First-principles data

cyclo[CH2CH2CHCHCH]* on Ru(10-11) | optB88-vdW//rev-vdW-DF2 (remark: the same calculation in rev-vdW-DF2 missed its lab check) | E_f (vs. CH4(g), H2(g)): 3.39 eV
F interstitial defect in a low-density amorphous InGaZnO4 network (5.53 g cm⁻³), at a site where it rests at charge -1 as a fluoride ion, with F bonded to Ga at 1.94 Å, In at 2.17 Å, Fermi level at the conduction band minimum, against ½F2 | r2SCAN (remark: a learned potential made the glass; not checked against measurements; one site in one model) | formation energy in charge state -1: -3.58 eV
CH3C(O)O(ads) on Ir(111) | optB88-vdW//rev-vdW-DF2 (remark: the same calculation in rev-vdW-DF2 missed its lab check) | ΔEf (vs. CH4(g), H2O(g), H2(g)): 1.25 eV
SiH3 adsorbed on Mo(110) precovered with 3.6 Br per nm², 1.12 nm² cell | rev-vdW-DF2 (remark: this method missed its lab check on clean surfaces; an adsorbed state may be short-lived) | E_f (vs. SiH4(g), H2(g)): -2.03 eV | ΔE_ads relative to the clean surface (positive = weaker adsorption): 0.08 eV
OH adsorbed on the Rh(111) surface precovered with 6.0 × 10^14 CH3C/cm², 1.01 nm² cell | RPBE//rev-vdW-DF2 (remark: the same calculation in rev-vdW-DF2 missed its lab check on clean surfaces) | E_f (vs. H2O(g), H2(g)): 0.72 eV | ΔE_ads relative to the clean surface (positive = weaker adsorption): 0.19 eV